First-principles data

| Compound | Case | Functional | Remark | Local s spin magnetization inside the PAW sphere [electrons] | α minus β p-electron population in the atom's PAW sphere [electrons] |
|---|---|---|---|---|---|
| amorphous indium gallium zinc oxide with an atomic ratio of In:Ga:Zn = 1:3:6 | O atom (neighbours Ga at 1.88 Å (which has 4 O), Ga at 1.90 Å (3 O), Ga at 1.94 Å (4 O); 3.78 Å from the defect) at an O vacancy holding one H (charge 0; as H on metal; the missing O was bonded to 1 Ga and 3 Zn; nearest metals Zn at 1.8 Å, Zn at 2.0 Å, Ga at 2.2 Å, Zn at 2.5 Å and Zn at 3.2 Å) | r2SCAN | a learned potential made the glass; this form is never the stable one in HSE06 | 0.016 | 0.074 |
| a-In-Ga-O (cation ratio In:Ga = 1:2) | O atom (neighbours Ga at 1.86 Å (which has 4 O), Ga at 1.97 Å (4 O), Ga at 2.07 Å (5 O); 1.7 Å from the defect) at an O vacancy holding one H (charge 0; as H on metal; the missing O was bonded to 4 Ga; nearest metals Ga at 1.7 Å, Ga at 2.0 Å, Ga at 2.1 Å, Ga at 2.1 Å and Ga at 3.3 Å) | r2SCAN | a learned potential made the glass; this form is never the stable one in HSE06 | 0.009 | 0.083 |